DFT results

We ran ωB97M-V//ωB97X-D3(BJ) on gaseous Si(OH)2(OMe) (name: dihydroxo(methoxo)silicon) and found that its energy change of the cation on relaxation from the neutral geometry is -1.56 eV and its ΔE_relax (anion, neutral geometry → anion geometry) is -0.77 eV.
We ran HSE06-D3(BJ)//r2SCAN+rVV10 on the reaction Ge2H6(g) → Ge2H5* + H* (dissociative adsorption) at the two atoms of one dimer (bare Si and bare Si) on clean Si(001)-2×1 (2.36 nm² cell) (remark: not checked against measurements) and found that its ΔE_ads before reaction (negative if bound) is -0.91 eV and its overall reaction energy, from the separated reactants to the product is -2.92 eV.
When the initial uptake of tricarbonyl(trimethylenemethane)ruthenium after the inhibitor (dimethylamino)trimethylsilane (100 Pa; a layer with a one-molecule gap in each cell wherever it stays) on TiN(111) with a full O layer on the sites of the next N layer and one third of the O terminated by H, versus amorphous SiO2 (4.1 OH/nm²) (precursor partial pressure 10 Pa) is calculated with transition-state theory on r2SCAN+rVV10 (no better than guessing on published processes) (remark: this method missed its lab check on sticking probabilities; first steps on ideal surfaces, not a film's selectivity; one patch of a glass that a learned potential made; the reference surface relaxed to a lower form; the slab has a lower form; this approach missed its lab check on selectivity; uptake on SiO2 is rough; uptake on oxidised TiN is rough), the base-10 logarithm of the oxidized-TiN-to-SiO2 uptake rate ratio at 150 °C is 2.9.
When a surface Ir atom (bonded to 9 Ir, and to C and Co of the adsorbate; 1.1 Å below the adsorbate-free surface's top heavy atom; one of 2 alike) beside reacted dicobalt hexacarbonyl tert-butylacetylene (split into C10H10Co2O4 (on Ir), CO (on Ir and O) and CO2 (with O from the slab, with no bond to the surface)) on (2×2) phase of fcc-site O on Ir(111) at 1/4 ML coverage (at a coverage of 0.98/nm²) is calculated with r2SCAN+rVV10 (remark: other products may be lower), the shortest Ir–Ir bond is 2.73 Å, the longest Ir–Ir bond length is 2.81 Å, the iridium–carbon bond distance to the adsorbate is 2.00 Å and the iridium–cobalt bond distance to the adsorbate is 3.07 Å.
When the molybdenum interstitial (Mo_i) in hexagonal La2O3 (P-3m1) (using elemental reference phases for the atomic chemical potentials) is calculated with rev-vdW-DF2 with HSE06 band edges (remark: a lower state may be missing; not checked against measurements), the midgap formation energy is 3.35 eV and the q minimizing the formation energy E_f(q) at EF = Eg/2 above the VBM is 2 e.
When Mg2TiIr5B2 (P4/mbm) (r2SCAN-relaxed structure) is calculated with r2SCAN + Boltzmann transport with a constant relaxation time (remark: this method missed its lab check on Hall coefficients for a constant mean free path; the mean Hall coefficient's sign depends on the scattering that is assumed; so anisotropic that a polycrystal's value can lie far from the mean), the ordinary Hall coefficient for B ∥ a and ωcτ ≪ 1 at 295 K (RH < 0 for electrons) is 4.46 ×10⁻¹⁰ m³/C, the low-field ordinary RH (295 K, H ∥ c) is -12.3 ×10⁻¹⁰ m³/C and the 295 K ordinary Hall coeff. (low field, avg. over directions, − for electrons, + for holes) is -1.12 ×10⁻¹⁰ m³/C.
When Ge-doped InP (F-43m, 6.1×10²⁰ cm⁻³, 3.12% of P sites substituted) (non-SOC calculation, ordered array of charge-neutral dopants, undoped r2SCAN+rVV10 cell parameters) is calculated with HSE06 on r2SCAN geometries (remark: not checked against measurements), the Fermi energy measured down from the top of the valence band in the dopant-free host with as many holes and a uniform neutralizing background is 0.185 eV.
We ran r2SCAN + a Boltzmann size-effect model on Nb2SnC MAX phase ((0001) single crystal, transport along [11-20], fully diffuse surface scattering (p = 0)) (remark: not checked against measurements; its bulk resistivity comes from a calculation that missed its lab check) and found that its 295 K resistivity of a square nanowire, 5 nm × 5 nm cross-section is 31.0 uOhm cm, its 295 K resistivity of a square nanowire, 10 nm × 10 nm cross-section is 22.1 uOhm cm and its 295 K resistivity of a square nanowire, 20 nm × 20 nm cross-section is 17.8 uOhm cm.